HSE03 run on Cd2InVAs4 in I-4, -0.75% biaxial strain in the (001) plane finished: V/N = 26.3 Å3/atom